C10H14O5 (P-1) by r2SCAN + spin-orbit coupling → electronic band gap at the r2SCAN+SOC level 3.58 eV
LaZn2Al5 (Immm) by r²SCAN → reflectance at a wavelength of 450 nm 69 %, reflectance at a wavelength of 550 nm 66 %, reflectance at a wavelength of 633 nm 65 %, reflectance at a wavelength of 650 nm 65 %